First-principles data

* CrIn2CaF6 (space group #59): DFT-HSE06 electronic permittivity 3.14, refractive index 1.77, birefringence 0.037, reflectance below the gap 0.077, electronic polarisability 16.6 Å³ per formula unit
* CaTaNbO6 (space group P-31c), holes: r2SCAN+SOC Seebeck coefficient at 900 K (doping 1e+18 per cm³) 865 μV/K, Seebeck coefficient at 900 K (doping 1e+19 per cm³) 666 μV/K, Seebeck coefficient at 900 K (doping 1e+20 per cm³) 468 μV/K, Seebeck coefficient at 900 K (doping 1e+21 per cm³) 271 μV/K